Simulation summary

- C<sub>30</sub>H<sub>30</sub>CoN<sub>4</sub>O<sub>10</sub> (space group P-1): r²SCAN+rVV10 theoretical band gap 1.4 eV